Computed values

[r2SCAN] CaCu3S3 (R-3), Ba substituting for Ca, 1 in 8: density of states within about 0.4 eV of the Fermi level = 0.631 states/eV per atom
[HISS] FeV2O4 (Fd-3m), Al substituting for Fe, 1 in 4: density of states within about 0.4 eV of the Fermi level = 0.011 states/eV per atom, net spin moment of the cell = 5 μB, largest spin moment on one atom = 3.506 μB
[PBEsol] SrPd2In (R-3m), neutral Sr interstitial, simulation box of 32 atoms: density of states within about 0.4 eV of the Fermi level = 0.474 states/eV per atom
[vdW-DF] NbCo3Ni3Al (Amm2), neutral Ni-on-Al antisite, 32-atom cell: density of states within about 0.4 eV of the Fermi level = 1.055 states/eV per atom, spin polarisation near the Fermi level = -33.63 %, net spin moment of the cell = 11.53 μB, largest spin moment on one atom = 0.938 μB
[MS-B86bl] C15 TaV2, Sb-on-vanadium substitution, 1 out of 16: density of states within about 0.4 eV of the Fermi level = 0.932 states/eV per atom
[LDA] PdAuAg6 (P-6m2), neutral Ag interstitial, simulation box of 24 atoms: density of states within about 0.4 eV of the Fermi level = 0.281 states/eV per atom
[TASK] MgAuSb (I-4m2), biaxially strained by -2% in the (001) plane: density of states within about 0.4 eV of the Fermi level = 0.075 states/eV per atom
[PBEsol] Hf6RuIn2 (P-62m), Ga-on-In substitution, 1 out of 6: density of states within about 0.4 eV of the Fermi level = 1.009 states/eV per atom
[HSE06] Mg3Ag4Al (I4/mmm), Au-on-Mg substitution (14-fold site), 16.7% Au doping: density of states within about 0.4 eV of the Fermi level = 0.238 states/eV per atom
[HSE06] La2Ni2GeAs (P-6m2), Al-on-Ge substitution, 1 out of 4: density of states within about 0.4 eV of the Fermi level = 0.432 states/eV per atom
[LDA] TiFe4Au (F-43m), neutral Ti-on-Au antisite, 24-atom cell: density of states within about 0.4 eV of the Fermi level = 1.026 states/eV per atom, spin polarisation near the Fermi level = -11.45 %, net spin moment of the cell = 23.08 μB, largest spin moment on one atom = 1.670 μB
[optB86b-vdW] Ti7CN6 (C2/m), neutral Ti vacancy (site 3 of 4), 42-atom cell: density of states within about 0.4 eV of the Fermi level = 0.338 states/eV per atom